Simulation summary

* SiGe (C2/c, #15): Tersoff (force field) energy difference ΔE with respect to the Pmma ordered configuration -1.445 meV per atom
* lead germanide PbGe₃ (P3m1, #156): PET-OMat-S (machine-learned potential) Hill shear modulus 23.16 GPa, modulus of elasticity (Hill average) 59.12 GPa, c11 74.33 GPa, c12 29.74 GPa, c13 24.89 GPa, c33 88.95 GPa
* Y-Ga compound YGa₃ (Pm3̄m, #221): PBEsol crystal density 6.642 g/cm3, average nearest-neighbor distance 2.976 Å, cell length a 4.208 Å, mean distance d_avg of the 12 nearest atoms from the Y site 2.976 Å
* magnesium zinc oxide MgZnO₂ (P3m1, #156), +1% biaxial strain in the (0001) plane: PBEsol cell volume per atom 12.0 Å³/atom
* PdCoB (Fmmm): LDA net magnetic moment μ 0.30 μB/atom
* luzonite AlGa3As4 (P-43m): PBE electron band mass 0.03 m0
* VW2PtS8 (P3m1), at 1 GPa: SCAN calculated bandgap 0.00 eV
* LiO₄Cl (Cmcm, #63): PBEsol (remark: doubtful) hole conductivity effective mass (directional harmonic mean) 3.686 m0
* La2AlGaO6 (R-3), at 15 GPa: PBE cell length a 5.371 Å, c lattice constant 13.00 Å, crystal density 7.219 g/cm3, average nearest-neighbor distance 1.989 Å, shortest bond length from Ga to its first coordination sphere 1.948 Å, distance from gallium to the furthest atom in its first coordination sphere 1.948 Å
* InPbAsI₂ (P6̄m2, #187), on the lattice of YPbAsI2: r²SCAN+rVV10 (remark: doubtful) density of states within about 0.2 eV of the Fermi energy 0.154 states/eV per atom
* barium lead zirconium oxide BaPbZr₂O₆ (Amm2, #38): SevenNet-0 (machine-learned potential) lowest zone-center optical phonon frequency (negative if imaginary) -41.73 1/cm
* Mg-Mn-Sn compound MgMn₆Sn₆ (P6/mmm, #191), spins alternating (10-11) planes: PBEsol net magnetic moment μ 0.00 μB/atom
* Ir-Cu-Al compound IrCu₆Al (R3̄m, #166): LAK density of states within about 0.2 eV of the Fermi energy 0.482 states/eV per atom
* TaNb₂AsO₁₀ (Pm, #6), -1% uniaxial strain along [010]: PET-OMAD-S (machine-learned potential) cell volume per atom 13.3 Å³/atom
* InGa₃Se₃S (P3m1, #156), +1.5% uniaxial strain along [1-100]: PET-MAD-S 1.6+D3(BJ) (machine-learned potential) (remark: without LO-TO splitting) highest phonon wavenumber at q = 0 (without LO–TO splitting) 311 1/cm
* niobium zirconium nitride Nb₃Zr₂N₅ (R3̄m, #166): MACE-MPA-0 (machine-learned potential) cell volume per atom 11.5 Å³/atom